Crystal  Symmetry  Method  Remark  Mixing energy relative to Mg2Zn3Se4Te and Mg2Cd3Se4Te in the R3m structure [meV/atom]
Mg2Zn2CdSe4Te  Cm  hybrid DFT (HSE06)  doubtful: it includes the strain energy of another functional's geometry  4.172